First-principles data

C12H24MnN6O2S4 (P21/c, No. 14), at 4 GPa by Hartree-Fock → maximum spin magnetic moment on a single atom 4.550 μ_B
V2GaB (P63/mmc) by DFT-r2SCAN → B_0 169 GPa
NbZn2In (P4/mmm) by WC → N(E) within ~0.2 eV of E_F 0.241 states/eV per atom, average Fermi velocity 6.718 10⁵ m/s
Ca2Si3O8 (C2/m), +0.5% biaxial strain in the (001) plane by B3PW91 → theoretical direct band gap 6.911 eV, median optical excitation energy 14.88 eV
Cs2FeF5 (P4/mmm, No. 123) by DFT (LDA) → maximum spin magnetic moment on a single atom 4.075 μ_B
La4Al2O (I4/mmm) by DFT-HSE06 → lowest optical-branch frequency at the BZ center (negative for an imaginary mode) 44.83 cm⁻¹
pyrite-type GeN2, -3% uniaxial strain along [111], other dimensions held by r2SCANh → theoretical direct band gap 4.723 eV, median optical excitation energy 10.28 eV
TiCoIrAg (P4222, No. 93) by DFT-r2SCAN (remark: doubtful) → heat of formation -0.14 eV atom⁻¹